SnZn4Se5 (space group Imm2), +0.5% biaxial strain in the (001) plane / PBEsol (remark: without LO-TO splitting) / top optical phonon: 224 cm⁻¹
SrH4O2BrCl (space group Cm, No. 8) / HSEsol / shear modulus (Hill average): 3.09 GPa / Young's modulus (Hill average): 8.44 GPa / highest zone-centre vibration of the computed cell: 3640 cm⁻¹ / Poisson's ratio (Hill average): 0.365 / longitudinal speed of sound in a polycrystal: 2.489 km/s / transverse speed of sound in a polycrystal: 1.148 km/s
BeHg3S4 (space group I-42m, No. 121) / HSE06 (remark: without LO-TO splitting) / top optical phonon: 494 cm⁻¹
InAlPAs (space group Pmm2) / M06-SX / calculated smallest direct gap: 1.971 eV
Ge6SiC (space group P3m1) / PET-OMAD-S (machine-learned potential) / volume: 20 Å³ per atom
Li2Ga (space group Cmcm, No. 63) / LDA / calculated band gap: 0.0 eV
PtGeSi (space group Imm2, No. 44) / HSE06 / density of states within about 0.2 eV of the Fermi level: 0.340 states/eV per atom / mean Fermi velocity: 9.767 10⁵ m/s
wurtzite MnO / r2SCAN (remark: not the ground state) / density of states within about 0.2 eV of the Fermi level: 0.045 states/eV per atom / spin polarisation near the Fermi level: 100 % / largest spin moment on one atom: 4.252 μB [lab value: MnO (Fm-3m): ordered moment 5 μB (for Mn, neutron diffraction)]
LaCd2SnGe (space group I4mm) / AM05 / volume: 24 Å³ per atom
GeSn2Se6 (space group C2/m) / r2SCAN+D3(BJ) (remark: without LO-TO splitting) / top optical phonon: 267 cm⁻¹
Ca2CoZnO2Se2 (space group P3m1, No. 156) / PBEsol (remark: not the ground state) / lowest optical phonon at the zone centre (negative if imaginary): 56.60 cm⁻¹
NbVPt3Zn (space group I4/mmm, No. 139) / SevenNet-0 (machine-learned potential) / volume: 16 Å³ per atom
TaZrN (space group P4/nmm), on the lattice of TaMoN / PBEsol / mean distance to the nearest neighbour: 2.106 Å / mean distance from the Zr site to its first shell of neighbours: 2.159 Å
Au3Ag2 (space group C2/m), +1.2% biaxial strain in the (001) plane / SevenNet-l3i5 (machine-learned potential) (remark: without LO-TO splitting) / top optical phonon: 132 cm⁻¹
HfZr5N6 (space group P4/mmm) / HSE03+SOC / calculated band gap: 0.0 eV
Si5C (space group P3m1), on the lattice of Ge5C / PBEsol / density of states within about 0.2 eV of the Fermi level: 0.070 states/eV per atom
MgTlInZnF6 (space group F-43m, No. 216) / r2SCAN / energy of formation: -2.6 eV per atom
rhombohedral Bi2Te3 (space group R-3m), +1.5% uniaxial strain along [11-20] / LDA / calculated smallest direct gap: 0.291 eV [lab value: unstrained Bi2Te3 (R-3m): smallest direct gap 0.18 eV]
Pd2InCu3 (space group P4/mmm) / r2SCAN / energy of formation: -0.1 eV per atom
rutile SnO2, +3.6% biaxial strain in the (110) plane, other dimensions held / PBEsol+D3 / calculated band gap: 0.3 eV [lab value: SnO2 (P42/mnm): band gap 3.6 eV (n-type)]
Ni2CuIn3 (space group P-3m1, No. 164) / HSE06 / lowest optical phonon at the zone centre (negative if imaginary): 73.32 cm⁻¹
B1 AlN / r2SCAN / lattice constant a: 4.034 Å / density: 4.148 g/cm³ / mean distance to the nearest neighbour: 2.017 Å / mean distance from Al to its 6 nearest neighbours: 2.017 Å [lab value: a = 4.045 Å (rock-salt (B1), X-ray powder diffraction); AlN (P63mc): density 3.255 g/cm³]
GaBiO4 (space group Cmmm, No. 65), +6.75% shear strain between [100] and [001] / HISS / calculated band gap: 2.4 eV
HfTaNi4Si4 (space group Cmmm, No. 65) / PBEsol+DMFT / largest lasting moment of a d shell in the paramagnet: 0.052 μB / largest instantaneous moment of a d shell: 0.954 μB / mass enhancement of the quasiparticles: 1.125
Cu2CdSiSTe2Se (space group Cm, No. 8) / PBEsol / lowest optical phonon at the zone centre (negative if imaginary): 41.23 cm⁻¹
TaNb2Au3 (space group P4/mmm, No. 123) / SG4 / volume: 17 Å³ per atom
CaZnGe (space group P6_3/mmc, No. 194) / HSE06 (remark: without LO-TO splitting) / top optical phonon: 235 cm⁻¹
Cs2NaScH6 (space group Fm-3m, No. 225) / r2SCAN / density: 3.093 g/cm³ / mean distance to the nearest neighbour: 2.301 Å / lattice constant a: 9.003 Å / mean distance from the Sc site to its 6 nearest neighbours: 2.021 Å
CdO (space group Fm-3m, No. 225), -0.75% biaxial strain in the (110) plane / MS2 / density of states within about 0.2 eV of the Fermi level: 0.190 states/eV per atom / mean Fermi velocity: 2.261 10⁵ m/s / energy relative to the unstrained cell: 0.844 meV/atom / mean in-plane stress, positive in tension: -1.526 GPa
TiRuCu (space group I4mm) / r2SCAN-L / density of states within about 0.2 eV of the Fermi level: 0.903 states/eV per atom / mean Fermi velocity: 2.375 10⁵ m/s
W3Si5Ge (space group C2, No. 5) / SG4 / energy of formation: -0.4 eV per atom
Ra2SeF2 (space group I4/mmm, No. 139) / PBEsol+D4+SOC / calculated band gap: 2.6 eV